In4V2O7 [P-3m1] was studied in GGA-PBE, where its me* equals 0.85 mₑ.